Computed values

We ran r2SCAN on the Cr_Fe defect (site 3 of 6) in Fe6PtPdNi2 intermetallic [P4mm] (16.7% Cr-doped) and found that its density of states within about 0.4 eV of the Fermi level is 0.717 states/eV per atom, its spin polarisation near the Fermi level is -23.01 %, its net spin moment of the cell is 19.93 μB and its largest spin moment on one atom is 3.239 μB.